DFT results

According to AM05, SnGe2Si5 (space group I-42m) has a min. optical phonon freq. at Γ (imag. as negative) of 87.09 cm-1.
According to DFT-HSE06, MgHf2In (space group Fm-3m) has a computed band gap of 0.0 eV.
According to DFT-PBEsol, Ca2Co2AgAuGe4 (space group C222) (remark: not the ground state) has a formation energy referenced to the I-4m2 phases of CaCoAuGe2 and CaCoAgGe2 of -0.772 meV per atom, a VRH Poisson's ratio of 0.311, a longitudinal sound velocity vl (polycrystalline) of 4.427 km/s, a transverse sound velocity vt of the polycrystalline aggregate of 2.316 km/s and a Debye temperature from elastic wave velocities of 295.3 K.
At the TM level, Mg6Pd2Zn (space group P-3m1) shows a computed band gap of 0.0 eV.